{"formula": "monoclinic BaAu2GeSe2S2", "sg": "C2", "xc": "r2SCAN", "remark": "signs depend on the cell's orientation", "NLO coefficient d14 [pm/V]": 17.6, "NLO coefficient d23 [pm/V]": 17.2, "NLO coefficient d16 [pm/V]": -16.4, "NLO coefficient d22 [pm/V]": -14.5}
{"formula": "half-Heusler TiRhSb", "sg": "F-43m", "xc": "r2SCAN", "remark": "signs depend on the cell's orientation", "NLO coefficient d14 [pm/V]": 13.1}
{"formula": "triclinic SbPS", "sg": "P1", "xc": "r2SCAN", "remark": "signs depend on the cell's orientation", "NLO coefficient d22 [pm/V]": 12.1, "NLO coefficient d16 [pm/V]": -11.2, "NLO coefficient d23 [pm/V]": 7.20, "NLO coefficient d13 [pm/V]": 1.89}
{"formula": "tetragonal ordered Mg0.4Cd0.6Se", "sg": "I-4m2", "xc": "r2SCAN", "remark": "signs depend on the cell's orientation", "NLO coefficient d31 [pm/V]": -15.2}
{"formula": "KLiBeF4", "sg": "P63", "xc": "r2SCAN", "remark": "signs depend on the cell's orientation", "NLO coefficient d33 [pm/V]": 0.17, "NLO coefficient d31 [pm/V]": -0.10}
{"formula": "tetragonal lead(II) titanate", "sg": "P4mm", "xc": "r2SCAN", "remark": "signs depend on the cell's orientation", "NLO coefficient d31 [pm/V]": -19.1, "NLO coefficient d33 [pm/V]": 2.49}
{"formula": "orthorhombic TlSrVO4", "sg": "P2_12_12_1", "xc": "r2SCAN", "remark": "signs depend on the cell's orientation", "NLO coefficient d14 [pm/V]": 0.14}
{"formula": "Ga3Al2P3S3", "sg": "Pmm2", "xc": "r2SCAN", "remark": "signs depend on the cell's orientation", "NLO coefficient d31 [pm/V]": -20.2, "NLO coefficient d32 [pm/V]": 18.0, "NLO coefficient d33 [pm/V]": -5.34}
{"formula": "triclinic Cu2InAlSe3S", "sg": "P1", "xc": "r2SCAN", "remark": "signs depend on the cell's orientation", "NLO coefficient d33 [pm/V]": -4.00, "NLO coefficient d23 [pm/V]": -3.89, "NLO coefficient d22 [pm/V]": -3.20, "NLO coefficient d16 [pm/V]": 2.11}
{"formula": "MgAgAs-type LuNiSb", "xc": "r2SCAN", "remark": "signs depend on the cell's orientation", "NLO coefficient d14 [pm/V]": -217}
{"formula": "tetragonal ordered Hg0.5Zn0.5S", "sg": "P-4m2", "xc": "r2SCAN", "remark": "signs depend on the cell's orientation", "NLO coefficient d31 [pm/V]": -38.5}
{"formula": "orthorhombic Ho3GaO6", "sg": "Cmc2_1", "xc": "r2SCAN", "remark": "signs depend on the cell's orientation", "NLO coefficient d33 [pm/V]": -1.68, "NLO coefficient d31 [pm/V]": 1.00, "NLO coefficient d32 [pm/V]": 0.77}
{"formula": "Wadsley–Roth Nb9VO25", "xc": "r2SCAN", "remark": "signs depend on the cell's orientation", "NLO coefficient d14 [pm/V]": -1.28, "NLO coefficient d31 [pm/V]": -0.49}
{"formula": "tetragonal Be2SnSiP4", "sg": "I-4", "xc": "r2SCAN", "remark": "signs depend on the cell's orientation", "NLO coefficient d14 [pm/V]": 27.3, "NLO coefficient d31 [pm/V]": -5.78}
{"formula": "r-boron nitride", "sg": "R3m", "xc": "r2SCAN", "remark": "signs depend on the cell's orientation", "NLO coefficient d22 [pm/V]": 14.4, "NLO coefficient d33 [pm/V]": 3.45, "NLO coefficient d31 [pm/V]": -0.47}
{"formula": "orthorhombic ordered CdSe0.75S0.25", "sg": "Pmn2_1", "xc": "r2SCAN", "remark": "signs depend on the cell's orientation", "NLO coefficient d33 [pm/V]": -25.0, "NLO coefficient d32 [pm/V]": 11.6, "NLO coefficient d31 [pm/V]": 11.6}